Computed values

bare Cu(111), diethyl sulfide adsorbed, 0.88 nm² cell / r2SCAN+rVV10 / shortest distance from the molecule's S to the surface's Cu 2.30 Å / net Bader charge of the adsorbed molecule 0.04 e